Simulation summary

Crystal & Space group & Case & Theory & Remark & Energy of formation [eV/atom] & measured \\
\hline
Mg2Hg4S4TeSe & Cm & - & GGA-PBEsol & - & -0.50 & - \\
PdNiSc$_2$ & #123 & (3,3) superlattice & GGA-PBEsol & - & -0.69 & - \\
ordered Mo$_3$Mg$_{0.5}$Cd$_{0.5}$ & #115 & (2,2) superlattice & r²SCAN+D3(BJ)-ATM+SOC & - & 0.31 & - \\
L11 AgPt & - & - & MACE-MPA-0 (machine-learned potential) & - & -0.05 & - \\
Sr$_2$Ag$_2$AsBi & #156 & - & GGA-PBEsol & - & -0.67 & - \\
SnZrSe$_2$S$_2$ & #81 & (2,2) superlattice & GGA-PBEsol & - & -0.65 & - \\
AlPtCoTa & #51 & - & MACE-MPA-0 (machine-learned potential) & - & -0.48 & - \\
Cd2HgSe2Te & Imm2 & - & r²SCAN & - & -0.54 & - \\
Pd$_3$Co$_4$Fe & #139 & - & GGA-PBEsol & doubtful & 0.07 & - \\
Zr8NiPtAl2 & P422 & - & SevenNet-l3i5 (machine-learned potential) & - & -0.42 & - \\
ordered In$_{0.5}$Ga$_{0.5}$P$_{0.5}$As$_{0.25}$Sb$_{0.25}$ & #81 & (2,2) superlattice & GGA-PBEsol & - & -0.19 & - \\
ordered Zr$_{0.5}$Ti$_{0.5}$MoMgC & #156 & (2,2) superlattice & OFR2 & doubtful: it includes the strain energy of another functional's geometry & -0.29 & - \\
Pt$_2$Nb & #71 & - & r²SCAN+rVV10 & doubtful: it includes the strain energy of another functional's geometry & -0.75 & - \\
CuIr$_2$Co$_2$Fe$_3$ & #99 & (1,1) superlattice & MACE-MPA-0 (machine-learned potential) & - & 0.04 & - \\
CuPdTe$_2$Se$_2$ & #3 & (2,2) superlattice & GGA-PBEsol & - & -0.19 & - \\
B$_2$SbP & #26 & - & GGA-PBEsol & - & 0.05 & - \\
WC-type MoC & - & - & rSCAN & - & -0.23 & formation enthalpy = -8.4 kJ/mol (simple hexagonal, 298 K) \\
GaAlCuAgSe$_2$Te$_2$ & #5 & (1,1) superlattice & GGA-PBEsol & - & -0.36 & - \\
ordered AgZn$_{0.5}$Cd$_{0.5}$In$_{0.5}$Ga$_{0.5}$ & #6 & (1,1) superlattice & GGA-PBEsol & - & 0.02 & - \\
ordered AgAl$_{0.5}$Ga$_{0.5}$S$_2$ & #156 & (3,3) superlattice & DFT-LDA & doubtful: it includes the strain energy of another functional's geometry & -0.66 & - \\
Ni$_3$Ir$_3$ZrHf & #25 & (1,1) superlattice & optPBE-vdW & doubtful: it includes the strain energy of another functional's geometry & -0.63 & - \\
post-perovskite MgGeO$_3$ & - & - & SCAN & doubtful: it includes the strain energy of another functional's geometry & -2.28 & MgGeO3 (phase not stated): formation enthalpy = -1208.3 kJ/mol (298 K) \\
DyCuOTe & P4/nmm & - & SevenNet-l3i5 (machine-learned potential) & - & -1.85 & - \\
Ru$_3$AsP & #156 & (3,3) superlattice & r²SCAN & - & -0.33 & - \\